According to r²SCAN ΔSCF on r²SCAN+rVV10 geometries, a surface Rh atom (bonded to 9 Rh, and to In of the adsorbate; level with the adsorbate-free surface's top heavy atom; one of 3 alike) beside the adsorbed product of the step InMe3 → InMe2* + Me* on bare Rh(111) (coverage 1.01 per nm²) (remark: its lab check passed, but had no case like this; the product may have lower forms) has a core-level Rh 3d5/2 binding energy (from the Fermi level, calibrated to one measured line) of 306.80 eV, a core-level Rh 3d5/2 binding-energy shift (relative to the substrate's own line) of -0.42 eV, an initial-state part of the Rh 3d5/2 shift (relative to the substrate's own line) of -0.51 eV and a final-state (screening) part of the Rh 3d5/2 shift (relative to the substrate's own line) of 0.09 eV.